First-principles data

[MACE-MPA-0 (machine-learned potential)] monoclinic MgLa2SiO6 (C2/m, #12): volume = 11.3 Å³/atom